Formula  Space group  Case  Functional  Remark  Result
WCdBa2O6  I4/m, No. 87  Ca substitutional on Ba, 1/6 substitution  HSE06  -  lattice constant a 5.871 Å; lattice constant c 8.345 Å; lattice volume change on a per-atom basis -1.649 %
Ga8Ni3Ca3  P-1, No. 2  Si substitutional on Ga (7-fold site), 1/16 substitution  r²SCAN  -  lattice constant a 4.297 Å; b lattice parameter 7.962 Å; lattice constant c 8.135 Å; average distance from the dopant site to its nearest neighbor 2.306 Å; lattice volume change on a per-atom basis -0.475 %
palmierite-type V2Sr3O8  -  Sn substitutional on vanadium, dopant: Sn, 25%  r²SCAN  -  lattice constant a 5.644 Å; lattice constant c 20.43 Å; mean distance between the dopant and its 4 nearest neighbours 1.929 Å; lattice volume change on a per-atom basis 2.825 %
Ni3Co4Al  P4/mmm  -  PBEsol  -  lattice constant a 3.447 Å; lattice constant c 7.189 Å; volumetric mass density 8.529 g/cm³; mean nearest-neighbour distance 2.438 Å; mean interatomic distance between aluminum and its 12 nearest neighbouring atoms 2.499 Å
spinel Ge3N4  -  W substitutional on Ge (6-fold site), 1/24 substitution  r²SCAN  -  lattice constant a 8.247 Å; mean distance between the dopant and its 6 nearest neighbours 2.070 Å; lattice volume change on a per-atom basis 1.152 %
ordered In2.5Ga0.5S4  I-4, No. 82  -  PBEsol  -  lattice constant a 9.041 Å; lattice constant c 7.795 Å
Pd3Ag5  Cmmm  -  r²SCAN  -  lattice constant a 7.908 Å; b lattice parameter 8.133 Å; lattice constant c 4.055 Å
SnPb3O6  R-3, No. 148  In substitutional on Pb (site 1 of 2), dopant: In, 16.7%  r²SCAN  -  lattice constant a 5.884 Å; lattice constant c 14.16 Å; mean distance between the dopant and its 6 nearest neighbours 2.185 Å; lattice volume change on a per-atom basis -1.799 %
CoFe7  Pmmm, No. 47  Al substitutional on Co, 1/4 substitution  PBEsol  -  lattice constant a 2.802 Å; b lattice parameter 3.954 Å; lattice constant c 7.921 Å; mean distance between the dopant and its 8 nearest neighbours 2.466 Å; lattice volume change on a per-atom basis 0.495 %
TiPt2CuAl2  P2/m  Fe substituting for Pt (12-fold site), 1 in 12  r²SCAN  -  lattice constant a 4.665 Å; b lattice parameter 7.963 Å; lattice constant c 5.266 Å; mean distance between the dopant and its 12 nearest neighbours 2.818 Å; lattice volume change on a per-atom basis -0.003 %
Ru2TaTi  Cmmm, No. 65  Fe substitutional on Ru (site 1 of 2), 1/12 substitution  r²SCAN  -  lattice constant a 6.210 Å; b lattice parameter 18.67 Å; lattice constant c 3.106 Å; mean distance between the dopant and its 14 nearest neighbours 2.851 Å; lattice volume change on a per-atom basis -0.325 %
SiSSe  P-1, No. 2  O substitutional on S, 1/12 substitution  r²SCAN+D3(BJ)  -  lattice constant a 6.168 Å; b lattice parameter 6.702 Å; lattice constant c 7.604 Å; mean distance between the dopant and its 2 nearest neighbours 1.668 Å; lattice volume change on a per-atom basis -0.634 %
Al14GeP10Sb5  C2, No. 5  -  r²SCAN  -  lattice constant a 12.73 Å; b lattice parameter 17.08 Å; lattice constant c 9.015 Å
Hf8C3N4  C2/m, No. 12  Ge substitutional on C (site 1 of 2), 1/6 substitution  r²SCAN  -  lattice constant a 9.246 Å; b lattice parameter 9.269 Å; lattice constant c 6.521 Å; mean distance between the dopant and its 6 nearest neighbours 2.460 Å; lattice volume change on a per-atom basis 4.027 %
PbSnS2  Pmmm, No. 47  -  r²SCAN  -  lattice constant a 4.167 Å; b lattice parameter 5.896 Å; lattice constant c 12.52 Å
Au3BaGe  C2/m, No. 12  Zn substitutional on Au (4-fold site), 1/18 substitution  r²SCAN  -  lattice constant a 9.112 Å; b lattice parameter 9.175 Å; lattice constant c 5.584 Å; mean distance between the dopant and its 4 nearest neighbours 2.656 Å; lattice volume change on a per-atom basis -0.709 %
ScMnFe4  F-43m  Os substituting for Fe, 1 in 16  r²SCAN  -  lattice constant a 6.928 Å; mean distance between the dopant and its 6 nearest neighbours 2.483 Å; lattice volume change on a per-atom basis -1.005 %
PtGaSi  F-43m  -  r²SCAN  -  lattice constant a 5.846 Å
PdCoGe4  R-3m, No. 166  Ru substitutional on Co, 1/4 substitution  r²SCAN  -  lattice constant a 4.088 Å; lattice constant c 20.60 Å; mean distance between the dopant and its 8 nearest neighbours 2.526 Å; lattice volume change on a per-atom basis 1.567 %
L10 NiFe  P4/mmm  Re substituting for Ni, 1 in 16  r²SCAN  doubtful  lattice constant a 2.517 Å; lattice constant c 3.559 Å; mean distance between the dopant and its 12 nearest neighbours 2.558 Å; lattice volume change on a per-atom basis 0.995 %
AlCuGe  F-43m, No. 216  -  r²SCAN  -  lattice constant a 5.747 Å; volumetric mass density 5.708 g/cm³; mean nearest-neighbour distance 2.489 Å; separation of the closest pair of atoms 2.489 Å
NbLiO2  R3m, No. 160  -  r²SCAN  -  lattice constant a 2.896 Å; lattice constant c 15.90 Å
CuNi3Co3  R3m, No. 160  Pd substitutional on Co (next to 9 Co and 3 Ni), dopant: Pd, 8.33%  PBEsol  -  lattice constant a 2.469 Å; lattice constant c 42.53 Å; mean distance between the dopant and its 12 nearest neighbours 2.492 Å; lattice volume change on a per-atom basis 1.626 %
GaB4P4Sb  I-4, No. 82  -  r²SCAN  -  lattice constant a 7.650 Å; lattice constant c 4.878 Å
Ti6Ga2C  P4/mmm  Ta substituting for Ti (12-fold site), 1 in 24  r²SCAN  -  lattice constant a 4.129 Å; lattice constant c 7.982 Å; mean distance between the dopant and its 12 nearest neighbours 2.862 Å; lattice volume change on a per-atom basis 0.144 %
Nb3As2P  Imm2, No. 44  -  r²SCAN  -  lattice constant a 3.428 Å; b lattice parameter 10.22 Å; lattice constant c 11.67 Å; volumetric mass density 7.464 g/cm³; mean nearest-neighbour distance 2.572 Å; separation of the closest pair of atoms 2.539 Å
Pt2Si3  P63/mmc, No. 194  Ni substitutional on Si (4-fold site), 1/18 substitution  r²SCAN  -  lattice constant a 3.856 Å; lattice constant c 12.28 Å; mean distance between the dopant and its 4 nearest neighbours 2.388 Å; lattice volume change on a per-atom basis -0.564 %
Ir2HfSc  Immm, No. 71  -  r²SCAN  -  lattice constant a 4.417 Å; b lattice parameter 4.420 Å; lattice constant c 6.960 Å; volumetric mass density 14.86 g/cm³; mean nearest-neighbour distance 2.811 Å; mean interatomic distance between scandium and its 14 nearest neighbouring atoms 2.997 Å
NbHfTe4  P-3m1, No. 164  -  r²SCAN+D3(BJ)  -  lattice constant a 3.821 Å; lattice constant c 13.59 Å
Cu2Ni3Ru2  R3m, No. 160  Ag substitutional on Cu (next to 6 Cu and 6 Ni), dopant: Ag, 25%  r²SCAN  -  lattice constant a 2.613 Å; lattice constant c 43.68 Å; mean distance between the dopant and its 12 nearest neighbours 2.667 Å; lattice volume change on a per-atom basis 3.267 %
ordered WS1.5Se0.5  P1, No. 1  Cl substitutional on S (site 2 of 3), 1/18 substitution  r²SCAN+D3(BJ)  -  lattice constant a 5.535 Å; b lattice parameter 6.389 Å; lattice constant c 6.577 Å; mean distance between the dopant and its 3 nearest neighbours 2.512 Å; lattice volume change on a per-atom basis -0.166 %
Zr6PTe29  Amm2, No. 38  -  r²SCAN+D3(BJ)  -  lattice constant a 13.55 Å; b lattice parameter 11.97 Å; lattice constant c 14.83 Å